Computed values

With r2SCAN on HSE06 geometries, we obtain for a defect pair of antisite boron on the nitrogen sublattice and substitutional magnesium on the boron site (B_N–Mg_B) in hexagonal BN (at the measured lattice, charge +2, spin 1/2, about Cs symmetry, nucleus: B with 3 N at 1.43 to 1.54 Å, 2.45 Å from the atom with the most spin) (remark: in a test radical the isotropic part was over 25% off the all-electron value) an isotropic hyperfine parameter a for ¹¹B of 9.37 MHz and a ¹¹B anisotropic hyperfine constant b (A∥ = a + 2b) of -1.09 MHz.